When LaYSbBi (#160) is calculated with r2SCAN+D3(BJ)-ATM+SOC, the average DOS within approximately ±0.2 eV of the Fermi level is 0.135 states/eV per atom.
We ran LDA on BiGaAs2 (#160) and found that its average DOS within approximately ±0.2 eV of the Fermi level is 0.281 states/eV per atom and its ⟨vF⟩ is 5.095 10⁵ m/s.
We ran r2SCAN on Ba2IrAu (R3m) (remark: doubtful: the average over energy may be far from the value at the Fermi level itself, and can even change the other way) and found that its average DOS within approximately ±0.2 eV of the Fermi level is 0.664 states/eV per atom.
When Au6Si (#123) is calculated with AM05 (remark: doubtful), the average DOS within approximately ±0.2 eV of the Fermi level is 0.312 states/eV per atom.
When AgAuNiSn (#156) is calculated with r2SCAN, the average DOS within approximately ±0.2 eV of the Fermi level is 0.361 states/eV per atom and the ⟨vF⟩ is 6.283 10⁵ m/s.
When CrRuFe2 (P4/mmm) (+2.4% uniaxial strain along [110], other dimensions held) is calculated with BEEF-vdW (remark: doubtful), the average DOS within approximately ±0.2 eV of the Fermi level is 1.211 states/eV per atom, the ⟨vF⟩ is 3.009 10⁵ m/s, the spin polarization near EF is -27.37 %, the largest single-site spin moment (m_max) is 2.272 μB, the energy relative to the unstrained structure is 5.873 meV/atom and the σ (uniaxial, tension positive) is 6.223 GPa.
When Cu3In2 (C2/m) is calculated with PBEsol, the average DOS within approximately ±0.2 eV of the Fermi level is 0.248 states/eV per atom and the ΔE relative to P-3m1 is 43.14 meV/atom.
When AuAlTeSe (#99) (under an applied pressure of 4 GPa) is calculated with rVV10, the average DOS within approximately ±0.2 eV of the Fermi level is 0.239 states/eV per atom.